crystal & system & method & remark & quadrupole coupling C_Q of ¹⁷O [MHz] & field-gradient asymmetry η \\
\hline
InGaZnO₄ (amorphous, quench rate = 270 K/ps) & O atom (bonded to 1 In, 1 Ga and 1 Zn; 4.00 Å from the defect) at interstitial H (charge -1; as a hydroxyl; nearest metals Zn at 2.5 Å, In at 2.7 Å, Ga at 2.9 Å, In at 3.0 Å and In at 3.0 Å) & r²SCAN & such values missed their lab check; a learned potential made the glass; it may ionize in a larger cell; metals trap two of the electrons, and in HSE06 such forms are almost never as stable as charge +1 & 5.40 & 0.62 \\